Sr3MoO6 [R-3] was studied in r2SCAN+rVV10, where its effective mass of electrons equals 1.92 m0.
RbGdMo₂O₈ (010) [Pbcn, no. 60] was studied in r2SCAN, where its surface energy σ equals 0.23 J/m^2.